Computed values

When rock salt GaN with Sc on 50% of the cation sites (stress-free, one quasi-random Ga24Sc24N48 cell) is calculated with HSE06 on r2SCAN+rVV10 geometries (remark: the same calculation in r2SCAN+rVV10 missed its lab check), the relative energy with respect to the wurtzite phase is 200.5 meV per formula unit.
We ran GGA-PBEsol on rocksalt-structured AlN with 4.17% of its cation sites taken by Ca and 4.17% by Ti (zero pressure, one Al44Ca2Ti2N48 SQS) (remark: the same calculation in r2SCAN+rVV10 missed its lab check) and found that its relative energy with respect to the wurtzite phase is 194.7 meV per formula unit.
When layered hexagonal Al0.75Sc0.25N with Ge donors on 12.5% of the cation sublattice and compensating metal-site vacancies on 4.17% of it, flat layers imposed (zero pressure, one Al28Sc12Ge6N48 SQS) is calculated with HSE06 on r2SCAN+rVV10 geometries (remark: not checked against measurements), the relative energy with respect to the wurtzite phase is 153.4 meV per formula unit.
We ran HSE06 on r2SCAN+rVV10 geometries on rocksalt-structured AlN with 16.7% of its cation sites taken by Ca and 16.7% by Si (zero pressure, one Al32Ca8Si8N48 SQS) (remark: the same calculation in r2SCAN+rVV10 missed its lab check) and found that its relative energy with respect to the wurtzite phase is 418.7 meV per formula unit.
When h-BN-like Ga0.75Sc0.25N with 50% Al substitution on the cation sublattice, layers constrained to be planar (zero pressure, one Al24Sc12Ga12N48 SQS) is calculated with HSE06 on r2SCAN+rVV10 geometries (remark: not checked against measurements), the relative energy with respect to the wurtzite phase is 173.8 meV per formula unit.
When layered hexagonal (held flat) ZnO with Mg on 66.7% of the cation sites (stress-free, one quasi-random Mg32Zn16O48 cell) is calculated with r2SCAN+rVV10 (remark: not checked against measurements), the relative energy with respect to the wurtzite phase is -32.5 meV per formula unit.
When rocksalt-structured AlN with substitutional Sc at a cation fraction of 16.7% (zero pressure, one Al40Sc8N48 SQS) is calculated with LDA (remark: the same calculation in r2SCAN+rVV10 missed its lab check), the relative energy with respect to the wurtzite phase is 72.8 meV per formula unit.
When rocksalt-structured Al0.67Sc0.33N with 2.08% of its cation sites taken by Mg and 2.08% by Ti (zero pressure, one Al30Sc16TiMgN48 SQS) is calculated with r2SCAN+rVV10 (remark: this method missed its lab check), the relative energy with respect to the wurtzite phase is 84.3 meV per formula unit.
We ran r²SCAN on zb-GaN:Zn,Ta with Zn on 4.17% and Ta on 2.08% of cation sites (zero pressure, one Ga45Zn2TaN48 SQS) (remark: not checked against measurements) and found that its relative energy with respect to the wurtzite phase is 23.2 meV per formula unit.
When rock salt AlN with Zn on 16.7% of the cation sites and Si on 16.7% of the cation sites (stress-free, one quasi-random Al32Zn8Si8N48 cell) is calculated with r2SCAN+rVV10 (remark: this method missed its lab check), the relative energy with respect to the wurtzite phase is 485.5 meV per formula unit.
When h-BN-like AlN with 29.2% Sc substitution on the cation sublattice, layers constrained to be planar (zero pressure, one Al34Sc14N48 SQS) is calculated with HSE06 on r2SCAN+rVV10 geometries (remark: not checked against measurements), the relative energy with respect to the wurtzite phase is 94.8 meV per formula unit.
We ran r2SCAN+rVV10 on lanthanum-doped zinc blende AlN, 16.7 at.% on the cation sublattice (zero pressure, one Al40La8N48 SQS) (remark: not checked against measurements) and found that its relative energy with respect to the wurtzite phase is -53.9 meV per formula unit.
When zb-GaN:Ca,Zr with Ca on 16.7% and Zr on 16.7% of cation sites (zero pressure, one Ga32Ca8Zr8N48 SQS) is calculated with GGA-PBEsol (remark: not checked against measurements; sensitive to the k-mesh or electronic state), the relative energy with respect to the wurtzite phase is 45.1 meV per formula unit.
We ran HSE06 on r2SCAN+rVV10 geometries on Ga-doped rocksalt Zn0.67Mg0.33O with Ga on 12.5% of cation sites and charge-compensating cation vacancies on 6.25% (zero pressure, one Zn23Mg16Ga6O48 SQS) (remark: the same calculation in r2SCAN+rVV10 missed its lab check) and found that its relative energy with respect to the wurtzite phase is 43.1 meV per formula unit.
When rock salt Al0.67Sc0.33N with Hf on 18.8% of the cation sites and compensating vacancies on 6.25% of the cation sites (stress-free, one quasi-random Al20Sc16Hf9N48 cell) is calculated with r²SCAN (remark: the same calculation in r2SCAN+rVV10 missed its lab check), the relative energy with respect to the wurtzite phase is -20.4 meV per formula unit.
We ran GGA-PBEsol on zb-GaN:Zn,Si with Zn on 25% and Si on 25% of cation sites (zero pressure, one Ga24Zn12Si12N48 SQS) (remark: not checked against measurements) and found that its relative energy with respect to the wurtzite phase is -3.7 meV per formula unit.
We ran LDA on lanthanum-doped zinc blende GaN, 16.7 at.% on the cation sublattice (zero pressure, one Ga40La8N48 SQS) (remark: not checked against measurements) and found that its relative energy with respect to the wurtzite phase is 36.8 meV per formula unit.
When layered hexagonal AlN co-doped with 12.5 cat% Ca and 12.5 cat% Hf, held flat (zero pressure, one Al36Ca6Hf6N48 SQS) is calculated with LDA (remark: not checked against measurements), the relative energy with respect to the wurtzite phase is 120.5 meV per formula unit.
When AlN:Zn,O (layered hexagonal, planarity enforced, Zn = 2.08% of cations, O = 2.08% of anions) (zero pressure, one Al47ZnN47O SQS) is calculated with HSE06 on r2SCAN+rVV10 geometries (remark: not checked against measurements), the relative energy with respect to the wurtzite phase is 217.9 meV per formula unit.
We ran LDA on layered hexagonal GaN co-doped with 16.7 cat% Be and 16.7 cat% Sn, held flat (zero pressure, one Ga32Be8Sn8N48 SQS) (remark: not checked against measurements) and found that its relative energy with respect to the wurtzite phase is 397.5 meV per formula unit.
When layered hexagonal (held flat) GaN with Ca on 16.7% of the cation sites and Ta on 8.33% of the cation sites (stress-free, one quasi-random Ga36Ca8Ta4N48 cell) is calculated with r2SCAN+rVV10 (remark: not checked against measurements), the relative energy with respect to the wurtzite phase is 321.4 meV per formula unit.
We ran HSE06 on r2SCAN+rVV10 geometries on GaN:Zn,O (rock salt, Zn cation fraction 4.17%, O anion fraction 4.17%) (zero pressure, one Ga46Zn2N46O2 SQS) (remark: the same calculation in r2SCAN+rVV10 missed its lab check) and found that its relative energy with respect to the wurtzite phase is 912.5 meV per formula unit.
When layered hexagonal GaN co-doped with 25 cat% Ca and 25 cat% Zr, held flat (zero pressure, one Ga24Ca12Zr12N48 SQS) is calculated with r2SCAN+rVV10 (remark: not checked against measurements), the relative energy with respect to the wurtzite phase is 125.9 meV per formula unit.
We ran LDA on layered hexagonal (held flat) AlN with Mg on 33.3% of the cation sites and V on 16.7% of the cation sites (stress-free, one quasi-random Al24Mg16V8N48 cell) (remark: not checked against measurements) and found that its relative energy with respect to the wurtzite phase is -6.2 meV per formula unit.
We ran GGA-PBEsol on layered hexagonal (held flat) AlN with La on 8.33% of the cation sites, with the dopants filling adjacent basal planes in turn (stress-free, Al44La4N48 cell) (remark: not checked against measurements) and found that its relative energy with respect to the wurtzite phase is 257.7 meV per formula unit.
When aluminum-doped zinc blende Ga0.75Sc0.25N, 16.7 at.% on the cation sublattice (zero pressure, one Ga28Sc12Al8N48 SQS) is calculated with LDA (remark: not checked against measurements), the relative energy with respect to the wurtzite phase is 50.4 meV per formula unit.
We ran LDA on h-BN-like Ga0.75Sc0.25N with 16.7% La substitution on the cation sublattice, layers constrained to be planar (zero pressure, one Ga28Sc12La8N48 SQS) (remark: not checked against measurements) and found that its relative energy with respect to the wurtzite phase is 194.6 meV per formula unit.
When rock salt Al0.67Sc0.33N with Ti on 6.25% of the cation sites and compensating vacancies on 2.08% of the cation sites (stress-free, one quasi-random Al28Sc16Ti3N48 cell) is calculated with r2SCAN+rVV10 (remark: this method missed its lab check), the relative energy with respect to the wurtzite phase is 42.8 meV per formula unit.
We ran r²SCAN on rocksalt-structured AlN with substitutional Ga at a cation fraction of 8.33% (zero pressure, one Al44Ga4N48 SQS) (remark: the same calculation in r2SCAN+rVV10 missed its lab check) and found that its relative energy with respect to the wurtzite phase is 407.9 meV per formula unit.
We ran r²SCAN on rocksalt-structured AlN with 12.5% of its cation sites taken by Mg and 12.5% by Si (zero pressure, one Al36Mg6Si6N48 SQS) (remark: the same calculation in r2SCAN+rVV10 missed its lab check) and found that its relative energy with respect to the wurtzite phase is 345.4 meV per formula unit.
When h-BN-like GaN with 33.3% Y substitution on the cation sublattice, layers constrained to be planar (zero pressure, one Ga32Y16N48 SQS) is calculated with HSE06 on r2SCAN+rVV10 geometries (remark: not checked against measurements), the relative energy with respect to the wurtzite phase is 252.8 meV per formula unit.
When rocksalt-structured GaN with 8.33% of its cation sites taken by Ca and 8.33% by Ti (zero pressure, one Ga40Ca4Ti4N48 SQS) is calculated with GGA-PBEsol (remark: the same calculation in r2SCAN+rVV10 missed its lab check), the relative energy with respect to the wurtzite phase is 579.0 meV per formula unit.